Simulation summary

a mean-field microkinetic model on r2SCAN+rVV10//rev-vdW-DF2 (worse than guessing on published processes) predicts that the MoI4/N2H4 thermal ALD process for Mo on Mo(110) (doses: 10 Pa for 2 s then 100 Pa for 10 s, with 5 s purges) (remark: this model missed its lab check; saturation is unsure, as dense layers rebuild the surface; no growth of Mo, with solid MoN favoured; that may be false, as this functional puts deposition too far uphill) has a net Mo growth per cycle (200 °C) of 0.00 atoms/nm² and a net Mo growth per cycle (300 °C) of 0.017 atoms/nm².